First-principles data

Compound, Symmetry, Case, Theory, Remark, Result
Co4 Hf3 V1, P4/mmm, -, PBEsol, -, lowest optical-branch frequency at the BZ center (negative for an imaginary mode) 52.06 cm⁻¹
PdNi5, P-62m, -, r²SCAN, -, net magnetic moment μ 0.7 μ_B/atom
Ag2 Li1 Nb1 Se4, P-42m, -, PBEsol, -, incompressibility 18 GPa
Ba1 O8 P2 S1, C2/m, -, HSE06+BSE, -, binding energy of the first direct exciton 0.709 eV; lowest bright exciton energy 3.297 eV; refractive index n at 589 nm with electron-hole interaction 2.068
ordered CGe0.5Si0.5, R3m, -, rev-vdW-DF2, -, volume per atom 12 Å³/atom
ZrPdSi, P63mc, -, PBEsol, without LO-TO splitting, ω_max(Γ) 325 cm⁻¹
Ca1 Ge1 Se2, Fd-3m, -, PBEsol, -, reciprocal of the direction-averaged inverse hole effective mass 0.952 mₑ; polycrystalline shear modulus in the Voigt-Reuss-Hill approximation 36.40 GPa; E_VRH 90.45 GPa; elastic stiffness constant C11 145.2 GPa; elastic stiffness constant C12 15.16 GPa
cubic SrVO3, -, +2.25% shear deformation between [110] and [001], r²SCAN, -, net magnetic moment μ 0.2 μ_B/atom
Ge6 Se8 Sn1, R-3, +3.6% shear deformation between [1-100] and [0001], rev-vdW-DF2, -, calculated minimum direct band gap 0.295 eV
Al5 Co1 Nb1 Ru5, I-4m2, -, HSE06, -, volume per atom 13 Å³/atom
Hf4 Li1 Ru5, P4/mmm, -, MACE-MPA-0 (machine-learned potential), -, incompressibility 159 GPa
ordered Hf0.5Ti0.5SeTe, Cm, -, LDA, doubtful: it includes the strain energy of another functional's geometry, ΔE_f -1.0 eV per atom
ordered Cd0.6Zn0.4Se0.6Te0.4, Cm, under uniaxial strain of -2.25% in the [100] direction, r²SCAN, -, maximum distance from Se to its first-shell neighbors 2.683 Å; mean lateral strain ε_lat 0.724 %
F1 Se1 Sm1, R-3m, -, r²SCAN, -, net magnetic moment μ 1.7 μ_B/atom
MgCs2SiTeSe3, Cm, -, HSE06, doubtful: it includes the strain energy of another functional's geometry, ΔE_f -1.0 eV per atom
Al1 Ti2 W1, P4/mmm, -, HSE06, -, ΔE_f -0.3 eV per atom